Formula	Space group	System	Theory	Remark	E_f [eV]
Ti4Rh3	R-3	neutral Ti vacancy (next to 8 Ti), 28-atom cell, Rh-rich	optB88-vdW	doubtful: it includes the strain energy of another functional's geometry	-0.12